Calculations on a free-standing ZrO2 slab (parent phase: monoclinic P21/c, orientation: (011), cation layers: 8) (with 5 H2O taken up on each face per 38 Å² cell) with one-shot HSE06 on r2SCAN+rVV10 orbitals and geometries (remark: not checked against measurements; some molecules are loosely bound and turn easily; sensitive to the arrangement of H) yield an IP − IP_bare (each from the bulk valence band edge and averaged over both faces) of -0.44 eV.